Simulation summary

When orthorhombic BaSrBeAs2 in Cmc21 is calculated with DFT-r2SCAN, the shear modulus (Hill average) is 25.83 GPa, the Young's modulus (Hill average) is 64.00 GPa, the Poisson's ratio (Hill average) is 0.239, the longitudinal speed of sound in a polycrystal is 4.138 km/s, the transverse speed of sound in a polycrystal is 2.424 km/s and the elastic Debye temperature is 260.4 K.